Simulation summary

## monoclinic AgZnHgGaS₂Se₂ (Cm, no. 8)
B1WC results
remark: doubtful: it includes the strain energy of another functional's geometry
energy of mixing from AgHg2GaS2Se2 and AgZn2GaS2Se2 in the Cm structure: 5.456 meV/atom